DFT results

When Mg₂PbSiPAs₃ (No. 1) is calculated with TASK, the computed energy band gap is 1.14 eV. When BaRuN (P42/mmc) is calculated with DFT (r2SCAN), the heat of formation is -0.33 eV atom⁻¹. When Pd₃Cu (No. 139) is calculated with EAM (force field), the mean atomic volume is 14.1 A^3/atom. We ran hybrid DFT (HSE06) on YScAl2N4 (R3m) (-2.4% biaxial strain in the (10-10) plane) and found that its computed energy band gap is 1.19 eV. We ran PBEsol on HSE06 bands with spin–orbit coupling on half-Heusler TaPtGa (-1% uniaxial strain parallel to [110]) and found that its direction-averaged hole drift mobility at 300 K is 240.8 cm²/Vs, its hole mobility along the stress direction at 300 K is 224.3 cm²/Vs and its average hole mobility perpendicular to the stress at 300 K is 249.0 cm²/Vs. We ran DFT (r2SCAN) on hexagonal InGaO₃ (No. 194) (-0.75% uniaxial strain parallel to [112̄0]) (remark: without LO-TO splitting) and found that its highest phonon wavenumber at q = 0 (without LO–TO splitting) is 674 cm-1. We ran LAK on Mg₃SnO (No. 221) and found that its mean atomic volume is 16.6 A^3/atom. When Cd2Zn3Te5 (I-4m2) (+2.4% shear strain between [100] and [001]) is calculated with DFT (r2SCAN), the lowest q = 0 optical phonon frequency ν_opt (minus sign if imaginary) is 32.43 cm-1. We ran DFT (r2SCAN) on Zr2CrMn2Fe (C2/m) (remark: doubtful) and found that its mean interatomic distance between manganese and its 12 nearest neighbouring atoms is 2.787 Å and its mean interatomic distance between iron and its 12 nearest neighbouring atoms is 2.787 Å. We ran DFT (r2SCAN) on CuInGa4Se8 (P-42m) and found that its lowest q = 0 optical phonon frequency ν_opt (minus sign if imaginary) is 50.72 cm-1, its average lattice thermal conductivity at 300 K is 6.302 W/mK, its basal-plane (⊥ c) lattice thermal conductivity at T = 300 K is 6.974 W/mK, its lattice thermal conductivity κL along c at 300 K is 4.957 W/mK and its directionally averaged lattice thermal conductivity at 300 K without isotope scattering is 6.417 W/mK. We ran DFT-PBEsol on La₂Ta₃NbIr₄ (No. 21) and found that its heat of formation is -0.53 eV atom⁻¹. When Cs₂LiInF₆ (No. 164) is calculated with DFT-PBEsol, the incompressibility is 23 GPa. We ran hybrid DFT (HSE06) on Sr₂CdBi₂ (No. 36) and found that its mean atomic volume is 35.8 A^3/atom. We ran SevenNet-0 (machine-learned potential) on Ti₂W (No. 139) (-3% biaxial strain parallel to (001)) and found that its mean atomic volume is 15.8 A^3/atom. When SbSeBr (No. 156) is calculated with r2SCAN+D3(BJ) (remark: without LO-TO splitting), the highest phonon wavenumber at q = 0 (without LO–TO splitting) is 216 cm-1. When PdSn₂ (No. 225) is calculated with PET-OMAD-S (machine-learned potential) (remark: without LO-TO splitting), the highest phonon wavenumber at q = 0 (without LO–TO splitting) is 137 cm-1. When Ti₂N₂O (No. 12) is calculated with DFT-PBEsol, the mean atomic volume is 10.7 A^3/atom. When Ti₄C₂SiSn (No. 187) is calculated with DFT-PBEsol, the electrical resistivity at 300 K is 18.2 uOhm cm. When BaSrZr₂O₆ (No. 187) is calculated with rigid-ion Morse (force field), the mean atomic volume is 15.4 A^3/atom. When LiPdP (F-43m) is calculated with hybrid DFT (HSE06) (remark: without LO-TO splitting), the highest phonon wavenumber at q = 0 (without LO–TO splitting) is 424 cm-1. When MgBeCd4Se2Te4 (C2) is calculated with DFT (r2SCAN), the incompressibility is 46 GPa. When Cd4Co (I4/m) (+2.25% biaxial strain in the (001) plane, other dimensions held) is calculated with HSEsol, the computed energy band gap is 0.00 eV. When CdPbSe₂ (No. 123) is calculated with PET-OMat-S (machine-learned potential), the maximum phonon frequency at Γ (simulation cell) is 111.3 cm-1 and the mixing energy relative to PbSe and CdSe in the Fm3̄m structure is 50.06 meV per atom. When Zr2Si2TeSe (P4mm) (-2% biaxial strain in the (110) plane) is calculated with DFT (r2SCAN), the cell parameter a is 3.606 Å, the cell length c is 9.322 Å, the ρ_calc is 6.101 g cm⁻³, the average nearest-neighbour interatomic distance is 2.690 Å, the smallest first-neighbour distance of zirconium is 2.720 Å and the longest Zr–X distance (X = first-shell neighbor) is 2.938 Å.